1. monoclinic RaBa2SrCe3ThAs8 (C2/m), temperature: 300: Boltzmann equation in r²SCAN+rVV10 average κ_L at 300 K (BTE, r2SCAN) 4.39 W/m-K, lowest directional κ_L at 300 K (r2SCAN, phonon BTE) 4.07 W/m-K, κ_L anisotropy (max/min) at 300 K from the r²SCAN phonon BTE 1.19, mean relative phonon linewidth at 300 K (BTE, r2SCAN) 0.72 %, wave-like tunneling fraction of the lattice thermal conductivity at 300 K from the Boltzmann transport equation with r2SCAN 3.27 %
2. monoclinic Pb4HfSn2TeO13 (P2_1): HSE06 calculated bandgap energy 2.58 eV
3. rhombohedral YSc2ZrTiN5 (R3m), spin-orbit: if heavy: r²SCAN with the coupling to phonons Sommerfeld constant from r2SCAN with any spin-orbit coupling correction included 8.80 mJ/(mol K²)
4. WMoSi2P6 (P-3m1): rev-vdW-DF2 ΔE_f -0.32 eV atom⁻¹
5. monoclinic LiYMgWN4 (P2_1/c): r2SCAN density ρ 5.47 g/cm3, energy of cohesion 5.49 eV atom⁻¹
6. monoclinic Sc7Ti2TaN10 (10-3) surface (P2/m): r2SCAN surface energy σ 1.48 J/m^2
7. monoclinic YTe3 (001) surface (P2_1/m): r²SCAN+rVV10 electron work function 5.56 eV
8. orthorhombic Zn2Ni11O13 (Immm): r²SCAN+U density ρ 6.81 g/cm3, decomposition energy (negative if stable) 18 meV atom⁻¹
9. CaScHg2 (Fm-3m): r2SCAN transport spin polarization (negative if minority spins dominate) 0.00 %, lowest Drude plasma frequency in any crystal direction 5.33 eV, maximum plasma frequency over all directions 5.33 eV, ρ × λ 12.5 10⁻¹⁶ Ω m², best-axis ρλ product 12.5 10⁻¹⁶ Ω m², highest ρλ among the transport axes 12.5 10⁻¹⁶ Ω m²
10. orthorhombic MnSiN2 (Pna2_1), temperature: 300: Boltzmann equation in r²SCAN mean relative phonon linewidth at 300 K (BTE, r2SCAN) 0.64 %, wave-like tunneling fraction of the lattice thermal conductivity at 300 K from the Boltzmann transport equation with r2SCAN 0.47 %
11. monoclinic PdTi3O7 (P2_1/m): HSE06 total magnetic moment per atom 0.00 μB per atom
12. monoclinic Ba9La2Ti12O36 (Cm): r2SCAN k²_max (thickness-shear mode) 83.6 %
13. triclinic PbHfV2O8 (P-1): r2SCAN K_0 100 GPa
14. rhombohedral Sc2Mg12N3 (R-3m): PBEsol electron-phonon resistivity at 300 K along the direction of highest conductivity 6.88 μΩ·cm, ratio of the largest to the smallest principal resistivity 105.60, ρ_ph(77 K) from Ziman's resistivity formula 1.23 μΩ·cm, relative temperature coefficient of the electron-phonon resistivity, d(ln ρ)/dT, at 300 K 0.382 % per K, Drude transport lifetime τ_tr at T = 300 K 20.0 fs, ħω_p (PBEsol) 4.88 eV
15. monoclinic TiSe7 (100) surface (P2_1/m): r²SCAN+D4 electron work function 4.95 eV
16. tetragonal Au2InGaTe4 (I-4): Boltzmann equation in r²SCAN wave-like tunneling fraction of the lattice thermal conductivity at 300 K from the Boltzmann transport equation with r2SCAN 3.02 %, κ_L anisotropy (max/min) at 300 K from the r²SCAN phonon BTE 3.24, lowest directional κ_L at 300 K (r2SCAN, phonon BTE) 0.90 W/m-K, mean relative phonon linewidth at 300 K (BTE, r2SCAN) 2.68 %, average κ_L at 300 K (BTE, r2SCAN) 2.23 W/m-K
17. rhombohedral TiTa3O6 (R-3), temperature: 300, grain: 50: Boltzmann equation in r²SCAN+U Tr(κ_ph)/3 at 300 K from the phonon Boltzmann equation at the r2SCAN+U level 11.66 W/m-K, κ_lat along the lowest-conductivity axis (T = 300 K, BTE, r²SCAN+U) 10.74 W/m-K, lattice thermal conductivity anisotropy κ_max/κ_min at 300 K (r2SCAN+U, BTE) 1.26, mean fractional linewidth ⟨Γ/ω⟩ at T = 300 K from the r2SCAN+U phonon Boltzmann equation 1.02 %, relative contribution of phonon coherences to the lattice thermal conductivity at 300 K (BTE, r2SCAN+U) 1.75 %, κ_l,avg at T = 300 K and grain size d = 50 nm from r²SCAN+U 3.8 W/m-K
18. Ru3Ge4Sb3 (Im-3m), (111) surface: r2SCAN electron work function 4.52 eV
19. Cu4Al4Si7P12Se4 (P-4): HSE06 calculated bandgap energy 1.79 eV
20. tetragonal Sc3Ni2Os4 (I4_1/amd): r2SCAN mean linear thermal expansion coefficient at 300 K within the full quasi-harmonic approximation (r2SCAN) 7.5 ×10⁻⁶ K⁻¹, r²SCAN fraction of the positive part of CTE(300 K) compensated by modes with γ_i < 0 0.00 %, mean linear CTE (300–1000 K) mismatch with 8 × 10⁻⁶/K (r2SCAN) 0.4 ×10⁻⁶ K⁻¹
21. ZnIn2SnP4 (P-42m): r2SCAN shear modulus G 38 GPa, Young's modulus 97 GPa
22. rhombohedral Pt7Al3O6 (0001) surface (R-3m): r2SCAN surface energy σ 1.41 J/m^2
23. K2GeTe4 (Pnma): r2SCAN K_0 15 GPa
24. Sr4Ga8Ge15 (R3): r²SCAN+rVV10 atomic volume 22.6 Å3/atom